First-principles data

Formula, Case, Functional, Remark, Result
a-In-Ga-O (cation ratio In:Ga = 1:5), "Ga atom (bonded to 4 O; 3.46 Å from the defect) at an O vacancy holding two H (charge +2; as one H on metal and a hydroxyl; the missing O was bonded to 1 In and 2 Ga; nearest metals Ga at 1.8 Å, Ga at 1.9 Å, In at 2.5 Å, Ga at 3.2 Å and Ga at 3.6 Å)", HSE06 on r2SCAN geometries, such values missed their lab check; a learned potential made the glass, gallium-71 quadrupolar coupling C_Q -14.8 MHz
amorphous Ga-Zn oxide (Ga:Zn = 5:1), "Ga atom (bonded to 5 O; 3.93 Å from the defect) at an O vacancy (charge +2; the missing O was bonded to 2 Ga and 1 Zn; nearest metals Ga at 2.0 Å, Ga at 2.1 Å, Zn at 2.5 Å, Ga at 3.6 Å and Zn at 3.7 Å)", DFT-r2SCAN, such values missed their lab check; a learned potential made the glass, gallium-71 quadrupolar coupling C_Q 13.7 MHz; quadrupolar asymmetry parameter η_Q 0.27
amorphous Ga2O3, "Ga atom (bonded to 4 O; 3.01 Å from the defect) at an O vacancy holding one H (charge +1; as H on metal; the missing O was bonded to 3 Ga; nearest metals Ga at 1.7 Å, Ga at 1.9 Å, Ga at 2.3 Å, Ga at 3.0 Å and Ga at 3.7 Å)", HSE06 on r2SCAN geometries, such values missed their lab check; a learned potential made the glass, gallium-71 quadrupolar coupling C_Q 15.0 MHz
"In-Ga-Zn oxide (amorphous, 2:3:1 metal atomic ratio)", "Ga atom (bonded to 4 O at 1.84 to 1.87 Å), pristine, quenched model 4", HSE06 on r2SCAN geometries, such values missed their lab check; a learned potential made the glass, gallium-71 quadrupolar coupling C_Q 8.2 MHz
a-In-Ga-O (cation ratio In:Ga = 2:1), "Ga atom (bonded to 4 O; 4.00 Å from the defect) at interstitial H (charge -1; as H on metal; nearest metals In at 1.7 Å, In at 2.7 Å, In at 2.9 Å, In at 3.3 Å and In at 3.4 Å)", LAK on r2SCAN geometries, such values missed their lab check; a learned potential made the glass; usually not the lowest form at this charge; includes a lasting rearrangement of the glass, gallium-71 quadrupolar coupling C_Q 26.0 MHz
amorphous In-Ga-Zn oxide (In:Ga:Zn = 1:4:1), "Ga atom (with a share of the trapped electrons; neighbours O at 1.88, 1.94 and 1.96 Å; nearest metal Ga at 2.59 Å; 1.41 Å from the defect) at an O vacancy (charge 0; the missing O was bonded to 3 Ga and 1 Zn; nearest metals Ga at 1.4 Å, Ga at 1.8 Å, Ga at 2.4 Å, Zn at 2.5 Å and Ga at 3.7 Å)", LAK on r2SCAN geometries, such values missed their lab check; a learned potential made the glass, gallium-71 quadrupolar coupling C_Q 24.8 MHz; quadrupolar asymmetry parameter η_Q 0.76
non-crystalline InGaZnO4 formed by cooling at 3 kelvin per picosecond, "Ga atom (bonded to 4 O; 3.83 Å from the defect) at an O vacancy with one H 3.4 Å away (charge -1; as H on metal; the missing O was bonded to 2 Ga and 2 Zn; the metals nearest to the vacant site are Zn at 1.3 Å, Zn at 1.6 Å, Ga at 2.3 Å, In at 2.8 Å and Ga at 3.2 Å)", DFT-r2SCAN, "such values missed their lab check; a learned potential made the glass; it may ionize in a larger cell; metals trap two of the electrons, and in HSE06 such forms are almost never as stable as charge +1; the sign means little, as η is near 1", gallium-71 quadrupolar coupling C_Q 17.9 MHz; quadrupolar asymmetry parameter η_Q 0.94
amorphous In-Ga oxide (In:Ga = 1:2), "Ga atom (bonded to 4 O at 1.78 to 1.89 Å), defect-free, quenched sample 8", HSE06 on r2SCAN geometries, such values missed their lab check; a learned potential made the glass, gallium-71 quadrupolar coupling C_Q -18.0 MHz
a-Ga-Zn-O (cation ratio Ga:Zn = 1:2), "Ga atom (bonded to 4 O; 3.12 Å from the defect) at an O vacancy (charge +2; the missing O was bonded to 1 Ga and 3 Zn; nearest metals Zn at 2.1 Å, Zn at 2.3 Å, Zn at 2.5 Å, Ga at 3.1 Å and Zn at 3.3 Å)", LAK on r2SCAN geometries, such values missed their lab check; a learned potential made the glass; includes a lasting rearrangement of the glass, gallium-71 quadrupolar coupling C_Q 36.9 MHz
amorphous In-Ga-Zn oxide (In:Ga:Zn = 2:1:3), "Ga atom (bonded to 4 O; 3.72 Å from the defect) at an O vacancy (charge +2; the missing O was bonded to 3 In and 1 Zn; nearest metals In at 2.3 Å, In at 2.3 Å, In at 2.4 Å, Zn at 2.8 Å and Zn at 3.3 Å)", DFT-r2SCAN, such values missed their lab check; a learned potential made the glass, gallium-71 quadrupolar coupling C_Q -11.4 MHz; quadrupolar asymmetry parameter η_Q 0.64
"In-Ga-Zn oxide (amorphous, 2:1:1 metal atomic ratio)", "Ga atom (bonded to 5 O; 2.43 Å from the defect) at interstitial H (charge -1; as a hydroxyl; nearest metals Ga at 2.4 Å, In at 2.5 Å, Ga at 2.7 Å, Zn at 2.7 Å and In at 2.7 Å)", DFT-r2SCAN, "such values missed their lab check; a learned potential made the glass; metals trap two of the electrons, and in HSE06 such forms are almost never as stable as charge +1; includes a lasting rearrangement of the glass", gallium-71 quadrupolar coupling C_Q -15.8 MHz; quadrupolar asymmetry parameter η_Q 0.62
a-Ga-Zn-O (cation ratio Ga:Zn = 2:1), "Ga atom (bonded to 4 O at 1.82 to 1.87 Å), pristine, quenched model 7", DFT-r2SCAN, such values missed their lab check; a learned potential made the glass, gallium-71 quadrupolar coupling C_Q -14.5 MHz; quadrupolar asymmetry parameter η_Q 0.68
a-Ga-Zn-O (cation ratio Ga:Zn = 1:1), "Ga atom (bonded to 4 O at 1.79 to 1.93 Å), pristine, quenched model 3", HSE06 on r2SCAN geometries, such values missed their lab check; a learned potential made the glass, gallium-71 quadrupolar coupling C_Q 25.6 MHz
"In-Ga-Zn oxide (amorphous, 1:2:1 metal atomic ratio)", "Ga atom (bonded to 5 O; 2.91 Å from the defect) at interstitial H (charge -1; as a hydroxyl; nearest metals Zn at 2.5 Å, Zn at 2.5 Å, Ga at 2.6 Å, Ga at 2.6 Å and Ga at 2.9 Å)", DFT-r2SCAN, "such values missed their lab check; a learned potential made the glass; metals trap two of the electrons, and in HSE06 such forms are almost never as stable as charge +1; includes a lasting rearrangement of the glass", gallium-71 quadrupolar coupling C_Q 20.2 MHz; quadrupolar asymmetry parameter η_Q 0.54
a-In-Ga-O (cation ratio In:Ga = 1:1), "Ga atom (bonded to 5 O; to 4 O without the defect; 3.14 Å from the defect) at interstitial H (charge -1; as a hydroxyl; nearest metals In at 2.4 Å, Ga at 2.6 Å, In at 2.8 Å, Ga at 3.1 Å and Ga at 3.3 Å)", LAK on r2SCAN geometries, "such values missed their lab check; a learned potential made the glass; metals trap two of the electrons, and in HSE06 such forms are almost never as stable as charge +1", gallium-71 quadrupolar coupling C_Q 20.6 MHz
a-In-Ga-O (cation ratio In:Ga = 3:1), "Ga atom (bonded to 4 O at 1.82 to 1.95 Å), pristine, quenched model 7", DFT-r2SCAN, such values missed their lab check; a learned potential made the glass, gallium-71 quadrupolar coupling C_Q 23.6 MHz; quadrupolar asymmetry parameter η_Q 0.29
"In-Ga-Zn oxide (amorphous, 1:3:6 metal atomic ratio)", "Ga atom (bonded to 4 O; 3.59 Å from the defect) at an O vacancy with one H 3.7 Å away (charge -1; as H on metal; the missing O was bonded to 1 Ga and 3 Zn; the metals nearest to the vacant site are Ga at 1.3 Å, Ga at 1.7 Å, Zn at 2.3 Å, Zn at 3.3 Å and Zn at 3.4 Å)", LAK on r2SCAN geometries, "such values missed their lab check; a learned potential made the glass; metals trap two of the electrons, and in HSE06 such forms are almost never as stable as charge +1", gallium-71 quadrupolar coupling C_Q 8.6 MHz
"In-Ga-Zn oxide (amorphous, 3:2:1 metal atomic ratio)", "Ga atom (bonded to 4 O; 2.33 Å from the defect) at interstitial H (charge +1; as a hydroxyl; nearest metals Ga at 2.3 Å, Zn at 2.5 Å, Ga at 2.7 Å, In at 2.7 Å and Ga at 3.0 Å)", LAK on r2SCAN geometries, such values missed their lab check; a learned potential made the glass, gallium-71 quadrupolar coupling C_Q -16.3 MHz
a-Ga-Zn-O (cation ratio Ga:Zn = 1:5), "Ga atom (bonded to 4 O; 3.60 Å from the defect) at an O vacancy with one H 2.3 Å away (charge -1; as H on metal; the missing O was bonded to 2 Ga and 1 Zn; the metals nearest to the vacant site are Ga at 1.6 Å, Ga at 1.8 Å, Zn at 2.5 Å, Zn at 2.9 Å and Zn at 3.3 Å)", DFT-r2SCAN, "such values missed their lab check; a learned potential made the glass; metals trap two of the electrons, and in HSE06 such forms are almost never as stable as charge +1", gallium-71 quadrupolar coupling C_Q -15.4 MHz; quadrupolar asymmetry parameter η_Q 0.45